First-principles data

formula, symmetry, case, functional, remark, result
antipolar Pbca phase of Hf0.5Zr0.5O2 with 3.12% Si substitution on the cation sublattice, -, "stress-free, Zr16Hf15SiO64 SQS supercell, one configuration", r²SCAN+rVV10, -, effective coordination number of O 3.3; mean bond length of O 2.116 Å
initially clean Si(100)-p(2×2) with buckled dimers after adsorption of 3.4 Br atoms per nm², -, "reaction 1/2 Br2(g) → Br(surface), simulation cell with a 1.18 nm² cross-section parallel to the surface", rev-vdW-DF2//r²SCAN+rVV10, r2SCAN+rVV10 missed its lab check on metals, mean reaction energy (from zero up to this coverage) -2.26 eV; mean reaction energy (from 1.7 per nm² up to this coverage) -2.27 eV
TiN(001)–amorphous HfO2–TiN(001) junction with O added at an areal density of 5.2 nm⁻², -, N atom (bonded to 5 Ti at 2.04 to 2.15 Å; 3.5 Å from the defect's centre; in the electrode's outer plane) at Si on Hf's site (3.1 Å into the amorphous HfO2 from the electrode's outer plane) in a stack, r2SCAN, "one small model of the interface; the stack has a lower, rebuilt form", Bader charge of N (ground state) -1.66 e
rutile (titanium(IV) oxide), -, "oxygen vacancy defect, charge 0, spin 1, about C1 symmetry, nucleus: O with 3 Ti at 1.87 to 2.03 Å, 2.03 Å from the atom with the most spin, the lower in isotropic coupling's size of 2 such", HSE06, -, principal ¹⁷O hyperfine value (smallest in size) 0.29 MHz; principal ¹⁷O hyperfine value (middle in size) 3.76 MHz; principal ¹⁷O hyperfine value (largest in size) 4.49 MHz; core-polarization part of the isotropic ¹⁷O hyperfine coupling -0.51 MHz
gold, "Fm-3m, cubic", "unsupported Ø 0.56 nm nanowire with [111] axial orientation, made, 10 atoms per unit cell, T = 300 K, transport along the wire axis", RPBE on rescaled r²SCAN geometries, not checked against measurements; partly reconstructed from the ideal cut, ballistic conductance (Fermi level shifted by -0.2 eV) 2.97 G₀; ballistic conductance (Fermi level shifted by -0.1 eV) 2.99 G₀; ballistic conductance (Fermi level shifted by +0.1 eV) 3.00 G₀; ballistic conductance (Fermi level shifted by +0.2 eV) 2.89 G₀
"InCl3 adsorbed on Ir(111), with a quarter layer of O in fcc hollows (2×2)", -, "coverage 0.98 per nm², intact", r²SCAN+rVV10, "partly dissociated, with a bond stretched by over 18%", shortest bond from adsorbate In to surface Ir 2.66 Å; shortest bond from adsorbate Cl to surface Ir 2.38 Å; largest change in In-Cl bond length on adsorption 0.487 Å
monoclinic hafnium(IV) oxide, -, "chromium at the hafnium position, charge 0, spin 1, about C1 symmetry, nucleus: Hf with 7 O at 2.05 to 2.26 Å, 3.28 Å from the atom with the most spin", r²SCAN on HSE06 geometries, hardly checked against measurements for such a metal; the isotropic part lacks core polarization, isotropic ¹⁷⁷Hf hyperfine coupling a 6.89 MHz; axial ¹⁷⁷Hf hyperfine coupling b (A∥ = a + 2b) 0.37 MHz
water attack on cluster-modeled GaN (GaCl2(H2O)-NH2) with Ga-N bond rupture in aqueous solution, -, "hydrolysis in pure H₂O, 3 explicit waters in addition to the reactants", r²SCAN-D4/SMD//B3LYP-D4, "this method missed its lab check; the change with temperature is unreliable; the metal has fewer neighbors than in many solids, so may react far more easily than its film; the metal may hold too few waters; ωB97M-V's barriers on metals are below measured ones", "log10 of the Eyring rate per bond in s⁻¹ (80 °C, in pure water) 5.0; log10 of the Eyring rate per bond in s⁻¹ (160 °C, in pure water) 5.1"
thermal ALD cycle Ru(chd)(CO)3 / purge / O2 / purge for Ru on Ru(0001), -, "doses: 10 Pa for 2 s then 100 Pa for 10 s, with 5 s purges, chd: 1,3-cyclohexadiene", a mean-field microkinetic model on RPBE//rev-vdW-DF2 (worse than guessing on published processes), "this model missed its lab check; the model has no sink for the precursor's carbon, so any that stays limits growth; unlimited, CVD-like growth from an endless supply of gas", net Ru growth per cycle (200 °C) 140 atoms/nm²; net Ru growth per cycle (300 °C) 2900 atoms/nm²; net Ru growth per cycle (400 °C) 16000 atoms/nm²
gas-phase TiBr4 fragmenting into TiBr3 and atomic bromine, -, -, PBE0-D3(BJ)//ωB97X-D3(BJ), not checked against measurements, bond dissociation energy at 0 K 3.15 eV
gas-phase dissociative electron attachment e⁻ + GaH2Et → GaHEt⁻ + H, -, -, B2GP-PLYP-D3(BJ)//ωB97X-D3(BJ), not checked against measurements, thermochemical threshold energy at 0 K 2.34 eV
amorphous SiO2 with 4.1×10¹⁴ OH/cm², -, "tetrakis(dimethylamido)hafnium adsorbed on a full inhibitor layer of CF3COOH (bound by CF3COOH + OH* → C2O2F3* + H2O; 3.4 per nm²), 1.45 nm² supercell, gas pressure 10 Pa", transition-state theory on ωB97M-V//r²SCAN+rVV10, not checked against measurements; one patch of a glass that a learned potential made; the slab has a lower form; with estimated vibrations, "log10 of the equilibrium fractional coverage by the intact molecule, ignoring reactions (250 °C) -12.8"
sapphire (aluminum(III) oxide), -, "carbon at the aluminum position, charge +2, spin 1/2, about C1 symmetry, nucleus: Al with 6 O at 1.85 to 1.97 Å, 3.36 Å from the atom with the most spin", DD-PBE0 on HSE06 geometries, the isotropic part lacks core polarization, isotropic ²⁷Al hyperfine coupling a -4.85 MHz; axial ²⁷Al hyperfine coupling b (A∥ = a + 2b) 0.46 MHz
4H-carborundum, -, "manganese at the silicon position, 1×10²⁰ defects per cm³ on Si k sites of the 4H polytype, +1 charge state, 2 unpaired electrons each, excluding scattering by free carriers, orientationally averaged", r²SCAN + T-matrix and Boltzmann transport, this method missed its lab check on dopants that give free carriers; the defect's scattering is probably a little low; leaves out scattering by the defect's spin or reorientation, lattice thermal conductivity at 200 K 433 W/(m K); lattice thermal conductivity at 400 K 167 W/(m K); lattice thermal conductivity at 600 K 109 W/(m K)
scandium trialuminide, "Pm-3m, cubic", "freestanding 1.18 nm (111) film, 5 atomic layers thick, top surface covered by an ordered chlorine overlayer at 3.5 atoms nm⁻², T = 300 K, current ∥ [1-21]", PBEsol on rescaled r²SCAN geometries, not checked against measurements, ballistic conductance per width (Fermi level shifted by -0.2 eV) 5.48 G₀/nm; ballistic conductance per width (Fermi level shifted by -0.1 eV) 4.07 G₀/nm; ballistic conductance per width (Fermi level shifted by +0.1 eV) 4.41 G₀/nm; ballistic conductance per width (Fermi level shifted by +0.2 eV) 4.91 G₀/nm
aqueous-phase redox equilibrium [Pd(OH)5(H2O)]⁻ + 2 e⁻ + 2 H⁺ ⇌ [Pd(OH)3(H2O)]⁻ + 2 H2O, -, -, ωB97M-V/SMD//B3LYP-D4 with 12 explicit outer waters plus a DLPNO-CCSD(T) correction found without them, the method's mean absolute error on like measurements is 0.09 V, standard reduction potential vs SHE 1.43 V